PBE run on HfGeSi2O8 (P3m1), at 4.5 GPa finished: electron effective mass = 0.63 m_e
r2SCAN run on monoclinic ordered Hf0.5Zr0.5O2 (No. 7), -1.6% isotropic strain within the (001) plane (remark: doubtful) finished: electron effective mass = 1.78 m_e
r2SCAN run on rhombohedral Al2BaHfO6 (No. 155) finished: electron effective mass = 0.60 m_e
revPBE run on tetragonal lutetium niobate (No. 115) (remark: doubtful) finished: electron effective mass = 0.61 m_e